DFT results

cubic ZnTe was studied in r2SCAN, where its high-frequency dielectric constant ε_∞ (r2SCAN) equals 7.83. In experiments on ZnTe (F-43m), the electronic permittivity is 7.28 (300 K). Mg5CdS6 (P31m) was studied in r2SCAN, where its high-frequency dielectric constant ε_∞ (r2SCAN) equals 3.99. NaSi2BO6 (C2) was studied in r2SCAN, where its high-frequency dielectric constant ε_∞ (r2SCAN) equals 2.36. Within r2SCAN, wolframite-type GaTaO4 is found to have a high-frequency dielectric constant ε_∞ (r2SCAN) of 4.62. ZnSO4 (P-43n) was studied in r2SCAN, where its high-frequency dielectric constant ε_∞ (r2SCAN) equals 2.02. SrP2O6 (C2) was studied in r2SCAN, where its high-frequency dielectric constant ε_∞ (r2SCAN) equals 2.47. Cu2CdSiS4 (Pmn2_1) was studied in r2SCAN, where its high-frequency dielectric constant ε_∞ (r2SCAN) equals 6.76. Within r2SCAN, KBiP2O7 (Cmcm) is found to have a high-frequency dielectric constant ε_∞ (r2SCAN) of 2.95. Within r2SCAN, AgIn5Se8 (P-42m) is found to have a high-frequency dielectric constant ε_∞ (r2SCAN) of 7.12. Within r2SCAN, MgF2·5H2O (Pbcn) is found to have a high-frequency dielectric constant ε_∞ (r2SCAN) of 2.03. Within r2SCAN, CsRbAg2H4 (I-4) is found to have a high-frequency dielectric constant ε_∞ (r2SCAN) of 4.83. Na2S (P6_3/mmc) was studied in r2SCAN, where its high-frequency dielectric constant ε_∞ (r2SCAN) equals 3.69. Within r2SCAN, LiLuS2 (P-3m1) is found to have a high-frequency dielectric constant ε_∞ (r2SCAN) of 5.53. Ba3SbI3 (Pm-3m) was studied in r2SCAN, where its high-frequency dielectric constant ε_∞ (r2SCAN) equals 5.14. Within r2SCAN, SrY2Se4 (C2/m) is found to have a high-frequency dielectric constant ε_∞ (r2SCAN) of 5.40. Within r2SCAN, thortveitite (Sc2Si2O7) (C2/m) is found to have a high-frequency dielectric constant ε_∞ (r2SCAN) of 3.33. Within r2SCAN, Cu2WO4 (Fmm2) is found to have a high-frequency dielectric constant ε_∞ (r2SCAN) of 8.32. La2Se3 (P-3m1) was studied in r2SCAN, where its high-frequency dielectric constant ε_∞ (r2SCAN) equals 7.01. CuScS2 (P3m1) was studied in r2SCAN, where its high-frequency dielectric constant ε_∞ (r2SCAN) equals 9.41. K2ZnCl2F2 (I4/mmm) was studied in r2SCAN, where its high-frequency dielectric constant ε_∞ (r2SCAN) equals 2.52. Sn2SF2 (Imm2) was studied in r2SCAN, where its high-frequency dielectric constant ε_∞ (r2SCAN) equals 6.79. Within r2SCAN, RhTaO4 (I4_1md) is found to have a high-frequency dielectric constant ε_∞ (r2SCAN) of 7.59. TlCu3S2 (P63/mmc) was studied in r2SCAN, where its high-frequency dielectric constant ε_∞ (r2SCAN) equals 6.24. Within r2SCAN, Li2P2S6 (C2/m) is found to have a high-frequency dielectric constant ε_∞ (r2SCAN) of 4.66.